Simulation summary

According to r²SCAN, a defect pair of Al substituting for Si and Sc substituting for Si in 4H-SiC (minimum-energy configuration at every charge state) (remark: the spin is unsure; not checked against measurements) has an E(0/1-) - E$_{VBM}$ of 0.16 eV, a d(E$_T$ − E$_V$)/dp, 0/-1 level of 1 meV/GPa and a d(E$_C$ − E$_T$)/dp, 0/-1 level of 1 meV/GPa.
At the G0W0 from r2SCAN + r2SCAN+rVV10 relaxation energies level, Ba on Mo's site in 2H-MoSe2 (P63/mmc) (remark: not converged with the cell's size; not checked against measurements) shows an E(0/1-) - E$_{VBM}$ of 0.34 eV.
According to HSE06, a defect pair of Ca substituting for Ga and a vacant Ga site in wurtzite GaN (P6$_3$mc, #186) (spin-polarized, total moment 0 μB at charge state 0 and 1 μB at charge state -1) has an E(0/1-) - E$_{VBM}$ of 1.73 eV and an E$_{CBM}$ - E(0/1-) of 1.48 eV.
At the G0W0 from r2SCAN + r2SCAN relaxation energies level, Rh substituting for Mg in MgAl$_2$O$_4$ spinel (Fd$\bar{3}$m, #227) (remark: less sure for a partly filled d or f shell; an unsure finite-size correction; the host's gap may be too narrow; not converged with the cell's size; not checked against measurements) shows an E(3+/2+) - E$_{VBM}$ of 1.20 eV.
According to r²SCAN, a defect pair of C substituting for O and a vacant O site in monoclinic HfO$_2$ (4-fold Hf-coordinated O site (mean distance 2.20 Å) and 3-fold Hf-coordinated O site (mean distance 2.08 Å), total magnetic moment 0 μB for q = 0 and 1 μB for q = -1) (remark: this method missed its lab check) has an E(0/1-) - E$_{VBM}$ of 3.73 eV and an E$_{CBM}$ - E(0/1-) of 0.85 eV.
At the r²SCAN level, O_i in amorphous InGaZnO$_4$ with a low mass density of 5.24 g/cm³ (site whose relaxed q = 0 state is a peroxy group, bonds in Å: first O to Ga 1.89 and Zn 2.11, second O to Ga 1.93 and Zn 2.18) (remark: a learned potential made the glass; not checked against measurements, and a related check on crystals missed; one site in one model; includes a lasting rearrangement of the glass) shows an E(0/2-) - E$_{VBM}$ of 0.34 eV.
According to r²SCAN, Al on Si's site next to Si on N's site in beta-Si3N4 (P63/m) (on the N site with 3 Si neighbours at a mean 1.73 Å, net spin 0 μB at charge 0 and 1 μB at charge -1, in a metastable form at charge -1) (remark: one charge is never the lowest (negative U); the pair isn't bound at some charges; this method missed its lab check) has an E(0/1-) - E$_{VBM}$ of 3.56 eV and an E$_{CBM}$ - E(0/1-) of 1.43 eV.
According to G0W0 from r2SCAN + r2SCAN+rVV10 relaxation energies, interstitial Pd in In4AsP3 (P-43m) (an ordered alloy) (remark: a lower state may be missing; less sure for a partly filled d or f shell; not converged with the cell's size; not checked against measurements) has an E(1+/0) - E$_{VBM}$ of 0.19 eV.
According to G0W0 from r2SCAN + r2SCAN relaxation energies, Au substituting for Nb in zeta-Nb$_2$O$_5$ (remark: spin-orbit coupling matters here, and is left out; less sure for a partly filled d or f shell; a charge may not be stable; the host's gap is unsure; not converged with the cell's size; not checked against measurements) has an E(2-/3-) - E$_{VBM}$ of 3.03 eV and an E(3-/4-) - E$_{VBM}$ of 3.03 eV.
At the HSE06 level, a defect pair of Al substituting for Sc and Zr substituting for Sc in cubic Sc$_2$O$_3$ (minimum-energy configuration at every charge state) (remark: its two charges lie on unlike sites or axes; not checked against measurements) shows an E(1+/0) - E$_{VBM}$ of 5.10 eV, a d(E$_T$ − E$_V$)/dp, +1/0 level of 9 meV/GPa and a d(E$_C$ − E$_T$)/dp, +1/0 level of -1 meV/GPa.
According to HSEsol, Al on Si's site next to As on Si's site in alpha-quartz SiO2 (P3221) (in its lowest form at each charge) (remark: its two charges lie on unlike sites or axes; not checked against measurements) has an E(1+/0) - E$_{VBM}$ of 0.40 eV, a d(E$_T$ − E$_V$)/dp, +1/0 level of 18 meV/GPa and a d(E$_C$ − E$_T$)/dp, +1/0 level of 86 meV/GPa.
At the r²SCAN level, Hf on Ga's site next to a vacancy of Ga in beta-Ga2O3 (C2/m) (on the Ga site with 4 O neighbours at a mean 1.84 Å and the Ga site with 4 O neighbours at a mean 1.84 Å, net spin 1 μB at charge -1 and 0 μB at charge -2, in a metastable form at charge -1) (remark: it has rearranged away from the named sites; one charge is never the lowest (negative U); this method missed its lab check) shows an E(1-/2-) - E$_{VBM}$ of 0.71 eV and an E$_{CBM}$ - E(1-/2-) of 2.31 eV.
At the r2SCAN with HSE06 band edges level, Rh substituting for La in rhombohedral LaAlO$_3$ (remark: less sure for a partly filled d or f shell; r2SCAN misplaces the host's 4f levels; a charge may not be stable; the host's gap may be too narrow) shows an E(2-/3-) - E$_{VBM}$ of 5.13 eV and an E$_{CBM}$ - E(2-/3-) of 0.19 eV.
According to HSE06, Te substituting for O in bixbyite In$_2$O$_3$ (Ia$\bar{3}$, #206) (spin-polarized, total moment 1 μB at charge state +5 and 0 μB at charge state +4) (remark: one charge is never the lowest (negative U); it has rearranged away from the named sites; an unsure charge correction) has an E(5+/4+) - E$_{VBM}$ of 0.53 eV and an E$_{CBM}$ - E(5+/4+) of 2.07 eV.
According to r2SCAN+rVV10 on r2SCAN geometries, Mn_i in amorphous Si$_3$N$_4$ (ensemble mean over amorphous models, lowest-energy site in each) (remark: not checked against measurements; a learned potential made the glass; the guest binds to a flaw of the glass in some cells; charge or spin leaves the guest in some cells; inside a band) has an E(3+/2+) - E$_{VBM}$ of -0.34 eV.
According to HSE06, Nb substituting for Zr in zircon (ZrSiO$_4$) (remark: less sure for a partly filled d or f shell; the host's gap may be too narrow; this method missed its lab check) has an E(1+/0) - E$_{VBM}$ of 3.76 eV and an E$_{CBM}$ - E(1+/0) of 2.70 eV.
According to DD-PBE0 on r2SCAN geometries, In_i in amorphous Ga$_2$O$_3$ (ensemble mean over amorphous models, lowest-energy site in each) (remark: not checked against measurements; a learned potential made the glass; charge or spin leaves the guest in some cells; an electronic state is unsure; this method may prefer other sites; a charge between them is left out, as it didn't stay on the guest) has an E(3+/1+) - E$_{VBM}$ of 3.72 eV.
At the HSE06 level, Al substituting for Ti in rutile TiO$_2$ (remark: the host's gap is unsure; set by a bond between the host's own atoms, which hardly bind the guest; not checked against measurements) shows an E(1+/1-) - E$_{VBM}$ of 0.54 eV and an E$_{CBM}$ - E(1+/1-) of 2.88 eV.
According to HSE06, H on P's site in InAl3P4 (P-43m) (an ordered alloy) (remark: the host's gap may be too narrow) has an E(2+/0) - E$_{VBM}$ of 0.98 eV and an E$_{CBM}$ - E(2+/0) of 1.42 eV.
At the DD-r2SCAN level, a defect pair of a substitutional Ga dopant and Fe at an interstitial site in diamond cubic Si (Fd$\bar{3}$m, #227) (spin-polarized, total moment 4 μB at charge state +1 and 3 μB at charge state 0) shows an E(1+/0) - E$_{VBM}$ of 0.19 eV and an E$_{CBM}$ - E(1+/0) of 0.96 eV.
At the HSE06 on r2SCAN geometries level, an interstitial W in organosilicate glass (SiCOH) with CH$_2$ making up a quarter of the inter-silicon bridges (ensemble mean over amorphous models, lowest-energy site in each) (remark: not checked against measurements; the glass is a bond-switching model) shows an E(3+/2+) - E$_{VBM}$ of 0.06 eV, an E(2+/1+) - E$_{VBM}$ of 1.49 eV and an E(1+/0) - E$_{VBM}$ of 2.58 eV.
According to HSE06, Si substituting for Al in α-Al$_2$O$_3$ (R$\bar{3}$c, #167) (spin-polarized, total moment 0 μB at charge state -1 and 1 μB at charge state -2) (remark: it has rearranged away from the named sites) has an E(1-/2-) - E$_{VBM}$ of 7.74 eV and an E$_{CBM}$ - E(1-/2-) of 0.38 eV.
At the HSE06 level, F at an interstitial site in cubic GaAl$_3$P$_4$ (P$\bar{4}$3m, #215) (ordered alloy) (remark: a lower state may be missing; this method missed its lab check) shows an E(1+/1-) - E$_{VBM}$ of 0.52 eV and an E$_{CBM}$ - E(1+/1-) of 1.79 eV.
According to DD-RSH-CAM, Ag on Zn's site in Zn4SeS3 (P-43m) (an ordered alloy) (remark: a charge may not be stable; less sure for a partly filled d or f shell; a lower state may be missing; this method missed its lab check) has an E(1+/0) - E$_{VBM}$ of 0.17 eV, an E$_{CBM}$ - E(1+/0) of 3.54 eV, an E(0/1-) - E$_{VBM}$ of 0.95 eV and an E$_{CBM}$ - E(0/1-) of 2.76 eV.